Simulation summary

Q: What does DFT (r2SCAN) give for a Si dangling bond (backed by three O) with added O near the interface of SiO2 on Si(110) (4.3 Å into the amorphous SiO2 from interface 2) (remark: one site in one model; shallow levels aren't counted; a lower structure may be missing)?
A: The charge state stable for all Fermi levels in the Si band gap is -1 e.

Q: What does r2SCAN on HSE06 geometries give for antisite nitrogen on the boron sublattice neighboring an aluminum dopant on a boron site (N_B–Al_B) in h-BN in P63/mmc (at the measured lattice, charge -1, spin 1/2, about C1 symmetry, nucleus: B with 3 N at 1.48 to 1.50 Å, with the most spin) (remark: this charge is never the stable one; a lower, rearranged state exists; in a test radical the isotropic part was over 25% off the all-electron value)?
A: The isotropic hyperfine parameter a for ¹¹B is 60.7 MHz and the A_dip(¹¹B) (A∥ = A_iso + 2A_dip) is 20.6 MHz.

Task: estimate the hybrid DFT (HSE06) result for an iron dopant on a gallium site neighboring a boron dopant on a gallium site (Fe_Ga–B_Ga) in wurtzite GaN (charge +1, spin 3, about C1 symmetry, nucleus: Ga with 4 N at 1.93 to 1.95 Å, 3.16 Å from the atom with the most spin) (remark: a state with opposed spins is lower; not HSE06's ground state; the isotropic part lacks core polarization).
Answer: ⁶⁹Ga principal hyperfine coupling constant (smallest in magnitude) -9.39 MHz, ⁶⁹Ga principal hyperfine coupling constant (second largest in magnitude) -11.6 MHz and largest-magnitude principal value of the ⁶⁹Ga hyperfine tensor -12.5 MHz

Task: estimate the LAK on r2SCAN geometries result for a Zn atom (bonded to 5 O at 1.99 to 2.23 Å) in amorphous 4:1:1 indium-gallium-zinc oxide (defect-free, quenched sample 5) (remark: such values missed their lab check; a learned potential made the glass; the sign means little, as η is near 1).
Answer: C_Q (e²qQ/h) of ⁶⁷Zn 8.6 MHz

Q: What does HSE06 (relaxed in HSE06) give for Cl_O in amorphous Ga-Zn oxide (Ga:Zn = 1:2) (remark: a learned potential made the glass; not checked against measurements)?
A: The σ(ΔE_rxn) over sites for filling V_O from ½Cl2 (q = 0 → +1, EF = EC) is 0.14 eV and the σ(ΔE_rxn) over sites for filling V_O from ½Cl2 (q = +2 → +1, EF = EC) is 0.38 eV.

Task: estimate the DFT (r2SCAN) result for an O atom (bonded to 2 In and 1 Ga; 3.08 Å from the defect) at an O vacancy holding one H (charge -1; as H on metal; the missing O was bonded to 1 In, 1 Ga and 2 Zn; nearest metals Zn at 1.5 Å, Ga at 1.7 Å, Zn at 2.0 Å, In at 2.6 Å and Ga at 3.5 Å) in amorphous 1:3:6 indium-gallium-zinc oxide (remark: such values missed their lab check; a learned potential made the glass; metals trap two of the electrons, and in HSE06 such forms are almost never as stable as charge +1).
Answer: oxygen-17 quadrupolar coupling C_Q 2.10 MHz and asymmetry ηQ of the quadrupole coupling tensor 0.89

Q: What does hybrid DFT (HSE06) give for an interstitial hydrogen atom neighboring a scandium dopant on a magnesium site (H_i–Sc_Mg) in periclase (MgO) (charge +1, spin 1/2, about C3v symmetry, nucleus: Mg with 6 O at 2.06 to 2.14 Å, 3.62 Å from the atom with the most spin, mean of 6 alike) (remark: this charge is never the stable one; the isotropic part lacks core polarization)?
A: The ²⁵Mg principal hyperfine coupling constant of smallest magnitude is -0.56 MHz, the intermediate-magnitude principal value of the ²⁵Mg hyperfine tensor is -0.61 MHz and the ²⁵Mg principal hyperfine coupling constant of largest magnitude is -1.02 MHz.

Q: What does rev-vdW-DF2 give for the band of the O-H stretch of weakly hydrogen-bonded OH bonded to Si (one mode per cell) at the reacting site after the step O-H* + HfCl4 → O-HfCl3* + HCl on trimethylsilylated α-cristobalite SiO2(101) (2.4 OSiMe3/nm², 2.4 OH/nm²) (1.6 nm² cell) (remark: such values missed their lab check in r2SCAN+rVV10; one of several forms of this termination; the product may have lower forms)?
A: The harmonic frequency is 3673 1/cm.

Task: estimate the DD-r2SCAN result for an interstitial tantalum atom (Ta_i) in β-Si3N4 (net spin 2 μB at charge +3 and 3 μB at charge +2) (remark: such barriers missed their lab check, and real ones can be far lower).
Answer: classical hole capture barrier at charge +2 from the configuration coordinate diagram 0.22 eV and nonradiative hole capture barrier in the Marcus approximation, charge state +2 before capture 0.22 eV

Q: What does r2SCAN+rVV10 give for the polar Pca2₁ phase of HfO2 with 12.5 cat.% La and compensating vacancies on 3.12% of O sites, the La filling adjacent cation planes perpendicular to b in turn (stress-free, Hf28La4O62 cell)?
A: The volume per cation site is 34.49 Å3 and the mean polar shift of the anions from ideal fluorite positions is 0.256 Å.

Task: estimate the DFT (r2SCAN) result for an interstitial hydrogen atom neighboring a chlorine dopant on a sulfur site (H_i–Cl_S) in tungstenite (WS2) in P63/mmc (2H polytype, at the measured lattice, charge 0, Cs symmetry, local vibrational mode: the 5th highest of 6, mostly of atoms other than the defect's H, in a phonon gap).
Answer: mode KE fraction on one Cl (1.85 Å from defect H) 0.81

Task: estimate the DFT (LDA) result for ZrO2 (monoclinic, P21/c) with an S anion-site fraction of 1.56% (stress-free, Zr32O63S cell) (remark: not checked against measurements).
Answer: pseudocubic short-axis length 5.087 Å, intermediate pseudocubic lattice parameter 5.207 Å and longest pseudocubic lattice parameter 5.217 Å

Task: estimate the DFT (r2SCAN) result for a silicon dopant on a selenium site (Si_Se) in MgZn7Se8 in F-43m (an ordered alloy, on the 16e site with 4 Zn neighbours at a mean 2.47 Å).
Answer: Q_Bader(Si), q = +4 0.92 e, Q_Bader(Si), q = +2 0.49 e, Q_Bader(Si), q = 0 -0.24 e and Q_Bader(Si), q = -2 -0.20 e

Task: estimate the DFT (r2SCAN) result for Sb on Ti's site in TiSi2 in Cmcm (rich limits set by the pure elements or spontaneous vacancies, ignoring other compounds) (remark: not checked against measurements).
Answer: Sb impurity formation energy in the Ti-rich limit, referenced to bulk Sb 6.49 eV and Sb impurity formation energy in the Si-rich limit, referenced to bulk Sb 5.08 eV

Task: estimate the LAK on r2SCAN geometries result for an O atom (bonded to 4 In; 2.84 Å from the defect) at two interstitial H from a split H2 (charge 0; as one H on metal and a hydroxyl; the metals nearest to either H are In at 1.7 Å, In at 2.7 Å, In at 2.8 Å, In at 2.9 Å and In at 3.2 Å) in In2O3 (amorphous) (remark: such values missed their lab check; a learned potential made the glass; includes a lasting rearrangement of the glass).
Answer: oxygen-17 quadrupolar coupling C_Q -3.46 MHz

Task: estimate the rev-vdW-DF2//r2SCAN+rVV10 result for SiMe3F adsorbed on bare monoclinic HfO2(-111) (coverage 0.76 per nm², reacted: split into SiC3H9 (on O) and F (on Hf), 1 Si-F bond opened) (remark: not checked against measurements; other products may be lower).
Answer: reaction energy for chemisorption from the gas, with reaction at the surface (negative = exothermic) -1.84 eV

Task: estimate the ωB97X-D3(BJ) result for the transition state for the gas-phase ligand-exchange reaction SiHCl3 + BBr3 → SiHBrCl2 + BBr2Cl (singlet path).
Answer: length of the breaking Si–Cl bond 2.31 Å, Si–Cl Mayer BO (bond being broken) 0.69, length of the breaking B–Br bond 2.06 Å, B–Br Mayer BO (bond being broken) 0.90, d(Si–Br) of the forming bond 2.54 Å and Mayer bond order of the developing silicon–bromine bond 0.64

Task: estimate the r2SCAN+rVV10 result for one HF molecule in x = 1.5 composition of a-SiOₓ modeled by Si44O66 (at one cell's bottleneck, in a ring of 8 Si and 7 O atoms, centred 1.81 Å from the nearest atom of the undisturbed glass, closest contact H to O 1.68 Å) (remark: not checked against measurements; the glass is a bond-switching model).
Answer: percolation barrier for permeation through the glass, measured from the free gas 0.43 eV, Ea for diffusion (highest transition state on the easiest route through the glass vs. the most stable site) 1.04 eV and ZPE correction to the activation energy of permeation 0.08 eV

Task: estimate the DFT (r2SCAN) result for an H atom (neighbours Zn at 1.77 Å (which has 3 O), In at 2.00 Å (5 O); nearest O at 2.85 and 2.88 Å) at an O vacancy holding one H (charge +1; as H on metal; the missing O was bonded to 1 In and 3 Zn; nearest metals Zn at 2.0 Å, In at 2.2 Å, Zn at 2.3 Å, In at 3.0 Å and Zn at 3.1 Å) in amorphous indium-zinc oxide (1:1 In:Zn) (remark: such values missed their lab check, which had only other elements; a learned potential made the glass; includes a lasting rearrangement of the glass).
Answer: ²H quadrupole coupling C_Q (eQV_zz/h) 0.038 MHz and asymmetry ηQ of the quadrupole coupling tensor 0.46

Q: What does DFT (r2SCAN) give for an O atom (bonded to 1 In and 2 Ga; 2.65 Å from the defect) at an O vacancy holding one H (charge -1; as H on metal; the missing O was bonded to 1 In and 2 Ga; nearest metals Ga at 1.7 Å, In at 1.8 Å, Ga at 2.1 Å, Ga at 3.0 Å and Ga at 3.5 Å) in amorphous 2:3:1 indium-gallium-zinc oxide (remark: not checked against measurements; a learned potential made the glass; the structure isn't a minimum in HSE06; metals trap two of the electrons, and in HSE06 such forms are almost never as stable as charge +1; includes a lasting rearrangement of the glass; without the cell's charged background, about 0.2 eV higher per unit of positive charge; with the core hole its sign may differ)?
A: The ΔEB(O 1s, initial state) with respect to the pristine-film O average is 0.32 eV and the O 1s binding energy shift in the initial-state approximation, relative to the same atom without the defect is 0.35 eV.

Task: estimate the ωB97M-V/SMD//B3LYP-D4 result for the second transition state in the aqueous cleavage of the Si-O bond of SiF3-OTi(OH)3 (a cluster model of a silicate of Ti) by HF2⁻ (3 further explicit waters, etchant at 1 mol/L, associative path; at this point: Si-F forms).
Answer: Wiberg bond order (WBO) of the silicon–oxygen bond to the leaving group 0.64, net atomic charge of the silicon centre from intrinsic atomic orbitals 2.02 e, intrinsic atomic orbital (IAO) charge of the departing oxygen -0.80 e and WBI of the forming Si–F bond 0.08

Task: estimate the RPBE at r2SCAN's lattice result for an interstitial hydrogen atom neighboring an indium monovacancy (H_i–V_In) in CuAu-type InGaAs2 (In and Ga in alternate (001) planes (the real alloy is mostly random), charge -2, Cs symmetry, local vibrational mode: the 2nd highest of 3, a bend or wag of H across its bond to As).
Answer: harmonic mode frequency ω (64-site supercell, Brillouin zone sampled at one point) 550 1/cm

Task: estimate the DFT (r2SCAN) result for an O atom (bonded to 1 Ga and 2 Zn; 4.00 Å from the defect) at an O vacancy holding two H (charge 0; as two H on metals; the missing O was bonded to 1 Ga and 2 Zn; nearest metals Ga at 1.9 Å, Zn at 1.9 Å, Zn at 2.1 Å, Zn at 3.1 Å and Ga at 3.3 Å) in amorphous 1:1:2 indium-gallium-zinc oxide (remark: not checked against measurements; a learned potential made the glass; with the core hole its sign may differ).
Answer: ΔEB(O 1s, initial state) with respect to the pristine-film O average -0.01 eV and O 1s binding energy shift in the initial-state approximation, relative to the same atom without the defect -0.02 eV

Q: What does r2SCAN+rVV10 give for an isolated Fe adatom on Cl-terminated Si(100)-(2×1) (one Cl per dimer atom) (remark: this method missed its lab check on barriers; the search for paths was incomplete; the adatom is metastable, as it's lower once it enters or rearranges the surface; it may sink or react before it hops; it lies within the top layers, so is no ordinary adatom; may depend on the cell and k-mesh)?
A: The lowest hopping diffusion barrier is 0.899 eV and the activation energy for surface diffusion by hopping, second-lowest-barrier direction is 0.910 eV.